DFT results

With HSE06-D3(BJ)//r2SCAN+rVV10 with a ωB97M-V cluster correction, we obtain for the reaction SiH3Cl(g) → SiH2Cl* + H* (dissociative adsorption) at two bonded surface atoms (bare Si and bare Si) on Si(110) surface with its remaining dangling bonds terminated by H (periodic surface cell, 1.25 nm²) (remark: not checked against measurements) an E_ads before reaction (negative = bound) of -0.47 eV and a product energy referenced to the separated reactants of -2.43 eV.

Calculations on the reaction B-O-H* + HfCl4 → B-O-HfCl3* + HCl (next cycle's ligand exchange; following O-H* + BCl3 → O-BCl2* + HCl and then O-BCl2* + H2O → O-BCl(OH)* + HCl and then O-BCl(OH)* + H2O → O-B(OH)2* + HCl; the grafted B is bonded to one O of the surface) on hydroxylated α-cristobalite SiO2(101) with 4.9 single silanols per nm² (periodic surface cell, 1.63 nm²) with RPBE//r2SCAN+rVV10 (remark: not checked against measurements) yield an E_ads before reaction (negative = bound) of 0.14 eV, a net reaction energy including product desorption, from separated reactants to separated products of 0.41 eV, a ΔE_rxn from the separated reactants to the separated products, at the most favourable site found of 0.34 eV, an energy of the adsorbed products relative to the separated reactants, before desorption of 0.52 eV and an energy cost of desorbing the gaseous product from the surface of -0.10 eV.

With rev-vdW-DF2//r2SCAN+rVV10, we obtain for the reaction Ge2H6(g) + H* → GeH3* + GeH4(g) (exchange with a surface group; the molecule's Ge atom gives one of its own H atoms to the leaving group, and takes the surface's) at a surface Ge atom on H-terminated Ge(110) (periodic surface cell, 1.36 nm²) (remark: not checked against measurements) an E_ads before reaction (negative = bound) of -0.23 eV, a net reaction energy including product desorption, from separated reactants to separated products of -0.23 eV, an energy of the adsorbed products relative to the separated reactants, before desorption of -0.37 eV and an energy cost of desorbing the gaseous product from the surface of 0.14 eV.

Calculations on the reaction SiCl4(g) → SiCl3* + Cl* (dissociative adsorption; SiCl3 goes to the Ge atom and Cl to the Si atom) at neighbouring atoms of two dimers in one row (bare Si and bare Ge) on H/Si(001)-(2×1), H-covered everywhere but the reaction site (periodic surface cell, 2.36 nm²) with HSE06-D3(BJ)//r2SCAN+rVV10 (remark: not checked against measurements) yield an E_ads before reaction (negative = bound) of -0.49 eV and a product energy referenced to the separated reactants of -2.73 eV.

Calculations on the reaction N-H* + SiMe3(NMe2) → N-SiMe3* + HNMe2 (first ligand exchange) on β-Si3N4(0001) bearing 6.0 NH2 groups and 6.0 NH groups per nm² (periodic surface cell, 1.50 nm²) with ωB97M-V//r2SCAN+rVV10 (remark: not checked against measurements) yield an E_ads before reaction (negative = bound) of -0.55 eV, a net reaction energy including product desorption, from separated reactants to separated products of -0.41 eV, an energy of the adsorbed products relative to the separated reactants, before desorption of -0.74 eV and an energy cost of desorbing the gaseous product from the surface of 0.34 eV.